Simulation summary

formula	symmetry	functional	largest atomic moment [μB]	magnetisation [T]	lead of parallel spins over the best other order [meV per magnetic atom]
MnRh2O4	No. 10	r²SCAN+U	4.17	0.00	-17